DFT results

According to r²SCAN, the (1 0 0) face of CoNi5 [#12] (terminated by 2 Ni over CoNi) has a perpendicular relaxation of the outermost nickel atoms away from the slab's central plane of -0.06 Å. According to r²SCAN, the (01-12) face of delafossite EuCuO2 (terminated by O over EuCu) has a perpendicular relaxation of the outermost oxygen atoms away from the slab's central plane of -0.15 Å. At the r²SCAN level, the (0 0 1) face of TiIrPtAl [#119] (terminated by a half-occupied layer of IrPt over TiAl) shows a perpendicular relaxation of the outermost iridium atoms away from the slab's central plane of -0.32 Å and a perpendicular relaxation of the outermost platinum atoms away from the slab's central plane of -0.26 Å. At the r²SCAN level, the (1 0 0) face of TiRhIrZn [#216] (terminated by a half-occupied layer of TiZn over RhIr) shows a perpendicular relaxation of the outermost titanium atoms away from the slab's central plane of -0.29 Å and a perpendicular relaxation of the outermost zinc atoms away from the slab's central plane of -0.03 Å. At the r2SCAN+rVV10 level, the (0001) face of La3MgBi5 [#193] (terminated by a half-occupied layer of MgBi2 over La3Bi3) shows a perpendicular relaxation of the outermost magnesium atoms away from the slab's central plane of -0.28 Å and a perpendicular relaxation of the outermost bismuth atoms away from the slab's central plane of -0.16 Å. At the r²SCAN level, the (11-24) face of Sr2CuAgAs2 [#187] (terminated by Sr2CuAgAs2 over Sr2CuAgAs2) shows a perpendicular relaxation of the outermost strontium atoms away from the slab's central plane of -0.08 Å, a perpendicular relaxation of the outermost copper atoms away from the slab's central plane of -0.48 Å and a perpendicular relaxation of the outermost silver atoms away from the slab's central plane of -0.09 Å. At the r²SCAN level, the (011) surface of BaTi4O9 [Pmmn] (ending in BaO over O) shows a perpendicular relaxation of the outermost oxygen atoms away from the slab's central plane of 0.04 Å and a perpendicular relaxation of the outermost barium atoms away from the slab's central plane of -0.44 Å. At the r²SCAN level, the (1 1 2) face of ordered BeTe0.5Se0.5 [#115] (terminated by Be2TeSe over Be2TeSe) shows a perpendicular relaxation of the outermost beryllium atoms away from the slab's central plane of -0.46 Å, a perpendicular relaxation of the outermost tellurium atoms away from the slab's central plane of 0.25 Å and a perpendicular relaxation of the outermost selenium atoms away from the slab's central plane of 0.00 Å. At the r2SCAN+U level, the (1 0 -1) face of FeB4O7 [#11] (terminated by O over B) shows a perpendicular relaxation of the outermost oxygen atoms away from the slab's central plane of 0.07 Å. According to r2SCAN+rVV10, the (0001) face of Y2C [#164] (terminated by Y over C) has a perpendicular relaxation of the outermost yttrium atoms away from the slab's central plane of -0.09 Å. According to r²SCAN, the (11-22) face of LaCo4B [#191] (terminated by Co over 2 Co) has a perpendicular relaxation of the outermost cobalt atoms away from the slab's central plane of -0.20 Å. At the r²SCAN level, the (0 1 0) face of orthorhombic YF3 [#62] (terminated by F over YF) shows a perpendicular relaxation of the outermost fluorine atoms away from the slab's central plane of -0.02 Å. At the r²SCAN level, the (1 0 0) face of Ca5Si4 [#12] (terminated by Ca over CaSi) shows a perpendicular relaxation of the outermost calcium atoms away from the slab's central plane of -0.11 Å. At the r²SCAN level, the (1 0 1) face of BaNi2P2 [#139] (terminated by a half-occupied layer of Ba over Ni) shows a perpendicular relaxation of the outermost barium atoms away from the slab's central plane of -0.21 Å. According to r²SCAN, the (0 0 1) face of La2Co3 [#64] (terminated by a half-occupied layer of Co over La) has a perpendicular relaxation of the outermost cobalt atoms away from the slab's central plane of -0.94 Å. According to r²SCAN, the (0 0 1) face of Ca4O(PO4)2 [#4] (terminated by a half-occupied layer of Ca2O6 over O) has a perpendicular relaxation of the outermost calcium atoms away from the slab's central plane of 0.04 Å. At the r2SCAN+rVV10 level, the (0 1 0) face of Ba2Sr3Sb4 [#14] (terminated by Ba over Sr) shows a perpendicular relaxation of the outermost barium atoms away from the slab's central plane of -0.22 Å. At the r²SCAN level, the (2 1 1) face of Ni2W(CN)8 [#140] (terminated by C over N, C and C) shows a perpendicular relaxation of the outermost carbon atoms away from the slab's central plane of -1.13 Å. At the r2SCAN+rVV10 level, the (0 1 0) face of C3H5LiO4 [#14] (terminated by H over O) shows a perpendicular relaxation of the outermost hydrogen atoms away from the slab's central plane of 0.01 Å. At the r²SCAN level, the (1 1 0) face of Cu5As2 [#72] (terminated by Cu over As) shows a perpendicular relaxation of the outermost copper atoms away from the slab's central plane of -0.26 Å. According to r²SCAN, the (1 1 1) face of antifluorite Li2O (terminated by Li over O) has a perpendicular relaxation of the outermost lithium atoms away from the slab's central plane of -0.03 Å. According to r²SCAN, the (1 1 2) face of Ca5Ge3 [#140] (terminated by a half-occupied layer of Ca over Ca) has a perpendicular relaxation of the outermost calcium atoms away from the slab's central plane of -0.30 Å. According to r²SCAN, the (1 0 1) face of TbPd2Si2 [#139] (terminated by a half-occupied layer of Tb over Pd) has a perpendicular relaxation of the outermost terbium atoms away from the slab's central plane of -0.35 Å. At the r²SCAN level, the (0001) surface of Ba6PtRu2O12Cl2 [P-3m1] (ending in Cl over Ba) shows a perpendicular relaxation of the outermost chlorine atoms away from the slab's central plane of -0.03 Å. According to r²SCAN, the (1 1 0) face of cubic BaVO3 (terminated by a half-occupied layer of O over BaVO) has a perpendicular relaxation of the outermost oxygen atoms away from the slab's central plane of -0.11 Å. At the r²SCAN level, the (0 0 1) face of NiRuGa2 [#123] (terminated by a half-occupied layer of Ga over NiRu) shows a perpendicular relaxation of the outermost gallium atoms away from the slab's central plane of -0.21 Å. At the r²SCAN level, the (010) surface of ScGa3N4 [Cm] (ending in ScGa3N4 over ScGa3N4) shows a perpendicular relaxation of the outermost scandium atoms away from the slab's central plane of 0.19 Å. At the r²SCAN level, the (100) surface of Ru2P [Pnma] (ending in half a plane of P over Ru) shows a perpendicular relaxation of the outermost phosphorus atoms away from the slab's central plane of -0.30 Å. At the r²SCAN level, the (01-12) face of Sc2HfN2 [#166] (terminated by Sc over N) shows a perpendicular relaxation of the outermost scandium atoms away from the slab's central plane of -0.11 Å. At the r²SCAN level, the (1 0 0) face of GdPt4In [#216] (terminated by a half-occupied layer of Gd over 2 Pt) shows a perpendicular relaxation of the outermost gadolinium atoms away from the slab's central plane of -0.42 Å. According to r²SCAN, the (0 1 0) face of NiSbF [#59] (terminated by NiSbF over NiSbF) has a perpendicular relaxation of the outermost nickel atoms away from the slab's central plane of -0.69 Å, a perpendicular relaxation of the outermost antimony atoms away from the slab's central plane of 0.06 Å and a perpendicular relaxation of the outermost fluorine atoms away from the slab's central plane of 0.69 Å. At the r2SCAN+rVV10 level, the (1 1 2) face of PbSe2 [#140] (terminated by Se over Pb2Se2) shows a perpendicular relaxation of the outermost selenium atoms away from the slab's central plane of -0.03 Å.